Simulation summary

formula & symmetry & system & theory & remark & result \\
\hline
MgTiAu4 & - & (010) film, about 9 Å thick ({001} on the underlying tetragonal axes), with Hg for the outermost Au & DFT (r2SCAN) & - & work function 4.45 eV \\
AgNCO & P2₁/m & Sb substituting for O, 1 out of 8 & r2SCAN+D3(BJ) & - & calculated widest gap near the Fermi level 1.435 eV; calculated gap between filled and empty levels 0.440 eV \\
Au₂CuSn₄ & C2/m & (001) surface, t_film = 17.6 Å & DFT-PBEsol & - & density of states within about 0.2 eV of the Fermi level 0.391 states/eV per atom \\
Ti2Rh & Cmcm & neutral Rh vacancy, 36-atom cell & HSE12 & - & density of states within about 0.4 eV of the Fermi level 0.467 states/eV per atom \\
RhZn₂Al₆ & P-62m & - & DFT (r2SCAN) & - & formation energy -0.25 eV/atom \\
MgZn₂WN₄ & I-42m & (100) surface, t_film = 7.0 Å & DFT-PBEsol & - & electron affinity 5.68 eV \\
Ga4NP2As & Cm & Te substituting for P (site 2 of 4), 1 in 12 & PET-OMAD-S+D3(BJ) (machine-learned potential) & - & substitution energy 0.99 eV \\
PbFe₂SnO₆ & Pmn2₁ & (110) surface, t_film = 8.9 Å & hybrid DFT (HSE06) & not the ground state & magnetic moment 0.90 μB/atom \\